Formula & Symmetry & Theory & Remark & Formation enthalpy [eV atom⁻¹] \\
\hline
Ta2Pb & Cmcm & optB86b-vdW & doubtful: it includes the strain energy of another functional's geometry & 0.37 \\
orthorhombic ordered CdS0.25Se0.5Te0.25 & Pmm2 & r2SCAN meta-GGA & - & -0.71 \\
hexagonal LaPtAs & P-6m2 & rSCAN & - & -1.44 \\
hexagonal Ba2Zn2SiPb & P-6m2 & vdW-DF & - & -0.45 \\